First-principles data

HISS gives Ge$_{4}$HfNi$_{4}$Zr$_{2}$ (Immm) a calculated band gap of 0.00 eV.